Calculated properties

## As4 Ir3 La2 Ru1 (space group P-4m2)
r²SCAN results
400–700 nm absorption cross section per volume of a sphere in water in the small-particle limit: 14 μm²/μm³
700–1350 nm absorption cross section per volume of a sphere in water in the small-particle limit: 6.3 μm²/μm³

## Al2 V3 W3 (space group Pmm2)
r²SCAN results
plasma energy: 2.93 eV
root-mean-square Fermi velocity: 2.41 ×10⁵ m/s
resistivity–mean free path product (ρλ): 15.0 ×10⁻¹⁶ Ω m²
minimum plasma energy ħω_p: 2.64 eV
ħω_p (max): 3.32 eV
ρλ along the most favorable axis: 12.3 ×10⁻¹⁶ Ω m²